DFT results

With r²SCAN, we obtain for an O atom (bonded to 1 In and 3 Zn; 3.47 Å from the defect) at interstitial H (charge -1; as a hydroxyl; nearest metals In at 2.4 Å, Zn at 2.5 Å, Zn at 2.6 Å, Zn at 2.8 Å and Zn at 2.9 Å) in a-InZnO (In:Zn = 1:3) (remark: such values missed their lab check; a learned potential made the glass; it may ionize in a larger cell; metals trap two of the electrons, and in HSE06 such forms are almost never as stable as charge +1; includes a lasting rearrangement of the glass; the sign means little, as η is near 1) a C_Q(¹⁷O) of -3.27 MHz and a quadrupolar asymmetry parameter η$_{Q}$ of 0.99.
With r2SCAN+rVV10, we obtain for the perovskite phase of SrTiO$_{3}$ ((001) film clamped to the lattice of SrMoO3, space group Ima2) (remark: not checked against measurements) a strain energy with respect to the stress-free structure of 23.0 meV per formula unit, an average in-plane stress (tensile positive) of 3.7 GPa and a biaxial misfit strain (+ tensile, − compressive) of 1.63 %.
With r2SCAN+rVV10, we obtain for one Bi atom on free-standing monolayer 1T-PtSe2 with one Pt vacancy (at the transition state for passing through) a total magnetisation of 1 μB.
Calculations on bulk SnO$_{2}$ (P42/mnm) in which H substitutes for 2.08 mol% of the O (dopant density 1.1×10²¹ cm⁻³) (without spin-orbit coupling, periodic arrangement of neutral dopant atoms, undoped bulk r2SCAN cell dimensions) with TASK on r2SCAN geometries (remark: not checked against measurements) yield a Fermi energy referenced to the CBM (RBA, dopant-free host, same electron density) of 1.210 eV and a Fermi-level DOS of the undoped crystal in the rigid-band approximation (RBA) at the same electron density n of 1.8e+21 per eV per cm³.
Calculations on the gas-phase reaction SiH3(NEt2) → SiH4 + EtN=CHMe with PBE0-D3(BJ) yield a modulus of the imaginary harmonic frequency of the transition structure of 859 cm-1, an internuclear distance of the partially broken C-H bond in the activated complex of 1.959 angstrom, an internuclear distance of the partially broken Si-N bond in the activated complex of 1.828 angstrom and a Si-H distance of the forming bond at the TS of 1.750 angstrom.
Calculations on the reaction SiI2CH3* → CH3* + SiI2* on Si-terminated hexagonal MoSi2(10-11) with harmonic transition-state theory on RPBE//rev-vdW-DF2 (remark: the surface itself rearranges) yield a log10(k$_{f}$/s⁻¹) at 200 °C of -2.8, a log10(k$_{f}$/s⁻¹) at 300 °C of 0.0, a log10(k$_{f}$/s⁻¹) at 400 °C of 2.0 and a log10(k$_{rev}$/s⁻¹) at 300 °C, per site at unit coverages of -4.1.
Calculations on aqueous-phase [YF$_{2}$(H$_{2}$O)$_{6}$]+ (trigonal dodecahedral, S = 0) with ωB97M-V/SMD//B3LYP-D4 with no outer waters yield a WBI of the Y-F bond of 0.57, a minimum yttrium–water Wiberg bond index of 0.24 and a maximum Y–OH₂ Wiberg bond index of 0.27.
Calculations on SiSiSi(ads) → Si$_{2}$(ads) + Si(ads) on the Mo(110) surface with rev-vdW-DF2 (remark: not checked against measurements) yield a reaction energy for separately adsorbed reactants and products of -0.18 eV.
Calculations on the gas-phase dissociation AlH2(OSiH3) → AlH(OSiH3) + H with CCSD(T)//ωB97X-D3(BJ) (remark: not checked against measurements) yield an energy required to break the bond at T = 0 K of 3.60 eV.
Calculations on the reaction Ru(EtCp)(dmpd) → C14H19Ru* + H* (by C-H scission; Ru(EtCp)(dmpd) = (2,4-dimethylpentadienyl)(ethylcyclopentadienyl)ruthenium) at a full inhibitor layer of acetylacetone (enol) (bound by Hacac → C5H7O2* + ½ H2; 2.5 per nm²), less one molecule per cell, on bare Ru(0001) surface (1.57 nm² surface unit cell) with r2SCAN+rVV10 (remark: not checked against measurements) yield an E$_{TS}$ relative to the separated reactants of -0.46 eV, a ΔE‡ (from the adsorbed state) of 0.63 eV, a shift of the transition-state energy by the inhibitor, inhibited less uninhibited surface, each at its best site of 1.19 eV and a reaction energy before product desorption, relative to the separated reactants of -1.42 eV.
Calculations on the band of the bend of NH bonded to Al and Hf (the higher in wavenumber of 2 such; one mode per cell) at the reacting site after the step N-H* + HfCl4 → N-HfCl3* + HCl on (NH$_{2}$ + H)/AlN(10$\bar{1}$0) at full coverage (one NH$_{2}$ atop each surface Al, one H atop each surface N) (0.9 nm² supercell) with HSE06-D3(BJ) (remark: not checked against measurements; the product may have lower forms) yield an infrared intensity I$_{⊥}$ (per cell, field perpendicular to the surface plane) of 78 km/mol.
With HSE06 (relaxed in HSE06), we obtain for an interstitial O2 molecule in amorphous In-Ga-Zn oxide (In:Ga:Zn = 4:1:1) (at a site beside a void where it rests at charge 0 as a triplet O2 molecule, with O bonded to In at 2.49 Å, and O bonded to no metal, Fermi level at the conduction band minimum, against O2 gas) (remark: a learned potential made the glass; not checked against measurements, and a related check on crystals missed; without dispersion; one site in one model) an E$_{form}$, charge state -2 of 0.19 eV.
With r2SCAN+rVV10, we obtain for SiH(NMe2)3 adsorbed on bare NiAl(110) (molecular adsorption, coverage 1.08 nm⁻²) (remark: at best metastable, as a reacted form is lower in r2SCAN+rVV10) a shortest adsorbate–surface N–Al distance of 2.28 angstrom, a largest Δr(Si–N) upon adsorption of 0.068 angstrom, a largest Δr(C–N) upon adsorption of 0.040 angstrom and a largest Δr(Si–H) upon adsorption of -0.023 angstrom.
With r2SCAN+rVV10, we obtain for Hf(NMe2)4 adsorbed on hydroxylated rutile SnO2(110), with 4.7 terminal OH and 4.7 bridging OH per nm² (coverage 0.78 per nm², reacted: HfC8H25N4 (with H from the surface, on O)) (remark: not checked against measurements; depends on the slab's thickness; other products may be lower) an adsorption energy with surface reaction, referenced to the gas-phase molecule (exothermic negative) of -2.43 eV.
With ωB97M-V//r2SCAN+rVV10, we obtain for the reaction Sr(Me2amd)* + F* → Sr vacancy + SrF(Me2amd)(g) (Me2amd = N,N'-dimethylacetamidinate) at a top Sr atom (originally bonded to 7 F) on SrF$_{2}$ (111) surface (surface unit cell of 1.29 nm²) (remark: not checked against measurements) an energy required for desorption of the etch product of 5.85 eV.
Calculations on the gas-phase DEA pathway from B(OH)$_{2}$ to the fragment anion OH⁻ and its neutral counterpart B(OH) with r2SCAN-D4//ωB97X-D3(BJ) (remark: not checked against measurements) yield a thermodynamic threshold energy at 0 K of 2.86 eV.
With rev-vdW-DF2, we obtain for a 4-atom Bi cluster on bare monoclinic HfO2(-111) (unreacted with the surface) (remark: the same calculation in r2SCAN+rVV10 missed its lab check) an energy of the heaped or upright form less the flat-lying form of -0.81 eV.
Calculations on gaseous GaCl3(NCMe) (name: (acetonitrile)trichlorogallium) with binary-encounter-Bethe (BEB) theory on Hartree-Fock orbitals with an ωB97M-V threshold (remark: not checked against measurements) yield an ionization rate constant K$_{iz}$ for Maxwellian electrons at T$_{e}$ = 2 eV of 3e-16 m³/s, an ionization rate constant K$_{iz}$ for Maxwellian electrons at T$_{e}$ = 3 eV of 2.9e-15 m³/s, an ionization rate constant K$_{iz}$ for Maxwellian electrons at T$_{e}$ = 5 eV of 2.1e-14 m³/s and an ionization rate constant K$_{iz}$ for Maxwellian electrons at T$_{e}$ = 10 eV of 1.2e-13 m³/s.
With RPBE//r2SCAN+rVV10, we obtain for an originally bare a-InGaZnO$_{4}$ slab with 12.0 S atoms/nm² substituted on O sites (surface unit cell of 1.16 nm²) (remark: a rebuilt layer, which a real surface needn't reach; one patch of a glass that a learned potential made; the slab may be too thin) a surface-modification-induced change in vacuum level relative to the electrostatic potential at the slab center of 0.37 eV.
Calculations on the gas-phase reaction Se(OSiMe3)2 → Se(OSiMe3) + OSiMe3 with ωB97M-V//PBE0-D3(BJ) (remark: not checked against measurements) yield a bond dissociation enthalpy (BDE) at 298 K of 293.8 kJ mol⁻¹, a free energy change ΔG for the reaction at 298 K, 1 bar of 235 kJ mol⁻¹, a free energy change ΔG for the reaction at 500 K, 1 bar of 193 kJ mol⁻¹ and a free energy change ΔG for the reaction at 700 K, 1 bar of 151 kJ mol⁻¹.
With LAK on r2SCAN geometries, we obtain for a Zn atom (bonded to 4 O; 3.74 Å from the defect) at an O vacancy holding one H (charge +1; as H on metal; the missing O was bonded to 1 In, 1 Ga and 1 Zn; nearest metals Ga at 1.6 Å, Zn at 2.0 Å, In at 2.4 Å, Zn at 3.5 Å and Zn at 3.7 Å) in a-In–Ga–Zn–O with cation ratio In:Ga:Zn = 2:1:2 (remark: such values missed their lab check; a learned potential made the glass) a ⁶⁷Zn quadrupolar coupling constant C_Q of -21.8 MHz.
With r²SCAN, we obtain for diffusion of the Al vacancy along the Σ7 (321)[-111] symmetric tilt grain boundary in CsCl-type RuAl (remark: not checked against measurements) a migration energy barrier in the [$\bar{1}$11] direction of 2.63 eV and a migration energy barrier in the [1$\bar{4}$5] direction of 2.87 eV.
Calculations on As substitution for Si at the (011) TB of C54 TiSi$_{2}$ (Γ = 1/1.13 atoms/nm², orthorhombic axes labelled so that a < b < c) with RPBE (remark: not checked against measurements) yield a ΔW$_{sep}$ per solute atom (Rice-Wang), as-cleaved solute site, negative for embrittlement of -0.82 eV.
With r²SCAN, we obtain for magnesium-doped tetragonal HfO$_{2}$ (space group P42/nmc) with Mg on 3.12% of its cation sites and compensating vacancies on 1.56% of its O sites (polar-phase (001) in-plane lattice, ε$_{∥}$ = +1%, this phase in its lowest-energy epitaxial orientation, single quasirandom Hf$_{31}$MgO$_{63}$ supercell) (remark: not checked against measurements; the tetragonal cell is distorted, and is tetragonal only on average) an average ion-clamped dielectric constant ε$_{∞}$ of 4.61.
With r2SCAN + a Boltzmann size-effect model, we obtain for Al$_{3}$Ir (P6$_{3}$/mmc, No. 194) ((11$\bar{2}$0) single crystal, transport along [1$\bar{1}$00], fully diffuse surface scattering (p = 0)) (remark: not checked against measurements; its bulk resistivity comes from a calculation that missed its lab check; the lattice has imaginary phonons at 295 K in one or more functionals) a 295 K resistivity of a square nanowire, 5 nm × 5 nm cross-section of 114 uOhm cm, a 295 K resistivity of a square nanowire, 10 nm × 10 nm cross-section of 70.0 uOhm cm and a 295 K resistivity of a square nanowire, 20 nm × 20 nm cross-section of 46.7 uOhm cm.
With PBEsol on r2SCAN+rVV10 geometries, we obtain for an anatase TiO$_{2}$ supercell of 16 formula units with 1 Mg and 2 Ta substituting for Ti (lowest-energy configuration found, relaxed to zero stress, space group P$\bar{4}$m2, parent anatase axes with a ≤ b) (remark: this method missed its lab check) an a-axis high-frequency permittivity ε$_{∞}$ of 6.39, a clamped-ion permittivity along the b axis of 6.39 and an ε$_{∞}$ (E ∥ c) of 5.79.
Calculations on O-vacancy defect near the interface between Si$_{4}$O$_{5}$N$_{2}$ and Si(001) (depth 4.7 Å in a-Si$_{4}$O$_{5}$N$_{2}$ from interface 1, site with 2 Si bonds, Fermi level at the Si valence-band maximum, referenced to O$_{2}$ molecules) with r²SCAN (remark: one site in one model; not checked against measurements) yield an E$_{form}$(q = 0) of 6.40 eV.
With r2SCAN-D4//ωB97X-D3(BJ), we obtain for the gas-phase dissociative electron attachment e⁻ + InMe(OEt) → In(OEt) + CH3⁻ (remark: not checked against measurements) a thermodynamic threshold energy at 0 K of 0.77 eV.
With LDA, we obtain for (La, F)-codoped HfO$_{2}$ in the antipolar Pbca structure (12.5% cation and 6.25% anion substitution, respectively) (stress-free, Hf$_{28}$La$_{4}$O$_{60}$F$_{4}$ SQS supercell, one configuration) (remark: not checked against measurements) an energy referenced to the polar Pca21 structure of -7.2 meV per formula unit.
Calculations on the reaction [C6H5N]H* + HfCl4 → [C6H5N]HfCl3* + HCl at a full inhibitor layer of aniline (bound by aniline + OH* → C6H6N* + H2O; 2.3 per nm²), less one molecule per cell, on hydroxylated monoclinic ZrO2(-111), with 4.5 bridging OH per nm² (1.33 nm² cell, gas at 10 Pa) with transition-state theory on optB88-vdW//r2SCAN+rVV10 (remark: not checked against measurements; a higher saddle may lie on the way; from a constrained structure, not a true saddle; with estimated vibrations) yield a log10 of the first-order rate constant for reaction of the adsorbed species, in s⁻¹, at 250 °C of -1.5.
Calculations on a Ga atom (neighbours O at 1.83, 1.85 and 1.88 Å; H at 1.66 Å; nearest metal Zn at 3.06 Å; 1.66 Å from the defect) at an O vacancy holding one H (charge +1; as H on metal; the missing O was bonded to 1 In, 2 Ga and 1 Zn; nearest metals Ga at 1.8 Å, Zn at 1.9 Å, In at 2.6 Å, Ga at 2.9 Å and Ga at 3.3 Å) in amorphous In-Ga-Zn oxide (In:Ga:Zn = 1:3:6) with HSE06 ΔSCF on r2SCAN geometries (remark: not checked against measurements; a learned potential made the glass; includes a lasting rearrangement of the glass; without the cell's charged background, about 0.2 eV higher per unit of positive charge) yield a core-electron binding energy shift ΔCEBE of Ga 2p from the Ga mean in the defect-free film of 0.44 eV.
Calculations on Ga$_{2}$O$_{3}$ (C2/m, No. 12) (monoclinic β-gallia structure, b < c < a, β = 104°, isotropic in-plane tensile strain in (001), stress-free along the normal) with r²SCAN (remark: past the first instability in r2SCAN) yield a perpendicular strain ε$_{⊥}$ at an in-plane biaxial strain of 6% of -3.0 %, a perpendicular strain ε$_{⊥}$ at an in-plane biaxial strain of 8% of -3.8 %, a perpendicular strain ε$_{⊥}$ at an in-plane biaxial strain of 10% of -4.4 %, a perpendicular strain ε$_{⊥}$ at an in-plane biaxial strain of 11% of -4.5 % and a perpendicular strain ε$_{⊥}$ at an in-plane biaxial strain of 12% of -4.3 %.